{"compound": "YBi2ScO8", "space_group": "C2/c", "method": "r2SCAN+rVV10", "total magnetic moment per atom [Bohr magnetons per atom]": 0.00}
{"compound": "CdMn2FeTe4", "space_group": "I-42m, No. 121", "method": "hybrid DFT (HSE06)", "calculated electronic band gap [eV]": 2.37}